HSE12 run on rhombohedral HgSnBi2 [R-3m, rhombohedral], (11-20) surface plane, 6.6-Å-thick slab finished: calculated band gap E_g = 0.0 eV
HSE06 run on Lu2O3 [R-3c] finished: calculated band gap E_g = 5.9 eV; vs expt.: Lu2O3 (cubic, Ia-3): band gap 5.8 eV
HSE06 run on triclinic Na8Mo2N4S3O [P1, triclinic] finished: calculated band gap E_g = 3.3 eV
LDA run on monoclinic KTlS [P2_1/m, monoclinic], (100) surface plane, 5.6-Å-thick slab finished: calculated band gap E_g = 1.5 eV
HISS run on monoclinic Hf2Mo3Ge4 [P2_1/c, monoclinic], (100) surface plane, 12.8-Å-thick slab finished: calculated band gap E_g = 0.0 eV
PBEsol run on rhombohedral Sr2ScBiO6 [R-3, rhombohedral] finished: calculated band gap E_g = 2.1 eV
rMS-RPBEl run on tetragonal Ni5Cu [P4/mmm, tetragonal] finished: calculated band gap E_g = 0.0 eV
PBEsol run on tetragonal BaCdBiF [P4/nmm, tetragonal], (100) surface plane, 4.6-Å-thick slab finished: calculated band gap E_g = 0.4 eV
HISS run on La4Pd2Ag5 [P2/m] finished: calculated band gap E_g = 0.0 eV
HSE12s run on BaCu2Ga5 [Immm], (010) surface, 7.1 Å film finished: calculated band gap E_g = 0.0 eV
HLE17 run on orthorhombic Rb8Na4BiAs3 [Imm2, orthorhombic] finished: calculated band gap E_g = 0.6 eV
r2SCAN+D3(BJ) run on trigonal MgZn2N2 [P-3m1, trigonal] finished: calculated band gap E_g = 0.8 eV
PBEsol+DMFT run on rhombohedral Hf2PdNiSi2 [R3m, rhombohedral] finished: calculated band gap E_g = 0.5 eV
vdW-DF3-opt2 run on BaCaZn, (100)-oriented film, ≈14-Å-thick layer with the outermost Ca substituted by Cd, indices in the ordered crystal's lattice basis finished: calculated band gap E_g = 0.0 eV
HSE06 run on tetragonal Rb2CrCl4 [I4/mmm, tetragonal], (100) surface plane, 12.4-Å-thick slab (remark: doubtful) finished: calculated band gap E_g = 0.4 eV
HSE06 run on orthorhombic Ti5VPd3 [Fmm2, orthorhombic] finished: calculated band gap E_g = 0.0 eV
PBEsol run on orthorhombic In4FeRu3Ga4 [Imm2, orthorhombic] finished: calculated band gap E_g = 0.0 eV
HSE06 run on rhombohedral Ta2RuCoSi2 [R-3m, rhombohedral], (11-20) surface plane, 7.8-Å-thick slab finished: calculated band gap E_g = 0.0 eV
HSE06+D3(BJ) run on NbWSe4 [Pmma] finished: calculated band gap E_g = 0.0 eV
HSE06 run on Ir2Co2NiAl5, (110) film, about 8 Å thick ({101} on the underlying tetragonal axes), with Si for the outermost Al finished: calculated band gap E_g = 0.0 eV
vdW-DF-cx run on ZrGe [Cmcm], (010) surface, 20.1 Å film finished: calculated band gap E_g = 0.0 eV; vs expt.: bulk ZrGe (Pnma): band gap 0 eV (metallic, no gap)
r2SCAN run on BaLaNO [R3m] finished: calculated band gap E_g = 1.2 eV
LAK run on triclinic ordered BaSbAs0.5P1.5 [P1, triclinic] finished: calculated band gap E_g = 0.0 eV
MS-B86bl run on orthorhombic Pd2AuCu4 [Cmcm, orthorhombic] finished: calculated band gap E_g = 0.0 eV